Computed values

Task: estimate the DFT (PBEsol) result for rhombohedral Sr₂PbAl₃Ge₃H₃ (R3) (remark: doubtful: the gap is so narrow that the bands may be inverted).
Answer: harmonic mean of the directional hole effective masses 0.406 m_0

Task: estimate the HSE06 hybrid DFT result for the (001) cubic SiS₂ surface (Pa3̄) (11.4 Å thick layer) (remark: doubtful: the cells may differ in a second way, such as a distortion that only some of them made, so their differences needn't come from the stated change).
Answer: computed bandgap energy 2.93 eV